cubic Ag2LiScF6 [#225], under 6 GPa pressure by LDA -> hole eff. mass (directional harmonic avg.) 2.243 mₑ
orthorhombic BaSrZr2O6 [#63], +0.8% (001) biaxial strain by GGA-PBE (remark: doubtful) -> hole eff. mass (directional harmonic avg.) 2.129 mₑ
monoclinic InGaAl2Sb4 [#8] by GGA-PBEsol -> hole eff. mass (directional harmonic avg.) 0.081 mₑ
orthorhombic KAlHf2O6 [#38] by r²SCAN (remark: doubtful) -> hole eff. mass (directional harmonic avg.) 2.164 mₑ
monoclinic SbS2 [#15] by GGA-PBEsol (remark: doubtful: the gap is so narrow that the bands may be inverted) -> hole eff. mass (directional harmonic avg.) 0.812 mₑ
cubic perovskite cesium cadmium fluoride, -2% (001) biaxial strain by GGA-PBEsol (remark: doubtful) -> hole eff. mass (directional harmonic avg.) 0.978 mₑ
ScYO3 [R3c], -1.5% uniaxial strain along [0001] by GGA-PBEsol -> hole eff. mass (directional harmonic avg.) 1.405 mₑ, strain energy 1.402 meV/atom, uniaxial stress (+ tensile, − compressive) -2.211 GPa
trigonal Ga4TeSeS2 [#156] by r²SCAN+D3(BJ) -> hole eff. mass (directional harmonic avg.) 0.270 mₑ
trigonal InScO3 [#156], +2.4% (11-20) biaxial strain by GGA-PBEsol (remark: doubtful) -> hole eff. mass (directional harmonic avg.) 1.226 mₑ
trigonal CdGe2I6 [#164], +1% (0001) biaxial strain by rev-vdW-DF2 -> hole eff. mass (directional harmonic avg.) 1.170 mₑ, strain energy 0.986 meV/atom, mean in-plane stress σ_∥ (positive = tensile) 0.443 GPa
MgGeSb2 [Pna21], -1% biaxial strain in the (001) plane by GGA-PBEsol (remark: doubtful: the gap is so narrow that the bands may be inverted) -> hole eff. mass (directional harmonic avg.) 0.103 mₑ
triclinic Cd3Br4Cl2 [#2], (100)-plane biaxial strain: -3.6%, cell clamped out of plane by rev-vdW-DF2 (remark: doubtful) -> hole eff. mass (directional harmonic avg.) 1.065 mₑ